{"compound": "bare monoclinic HfO2(-111)", "system": "F atom (bonded to B, and to Hf of the surface; one of 2 alike) of intact adsorbed BF3, coverage 0.76 per nm²", "method": "r2SCAN+rVV10", "F-B bond distance [Å]": 1.47, "distance from adsorbate F to the bonded surface Hf atom [Å]": 2.30, "height h above the top non-H atom of the adsorbate-free slab [Å]": 1.2}